Simulation summary

diamond-cubic Ge (space group Fd-3m), interstitial Cl, in the lowest form on its migration path; GGA-PBEsol (remark: a rival form or path lies close; the same calculation in r2SCAN missed its lab check); relaxation volume in charge state +1 with the Fermi level at the valence band maximum 26.7 Å3; relaxation volume of the defect with charge +1, electron chemical potential at the CBM 33.8 Å3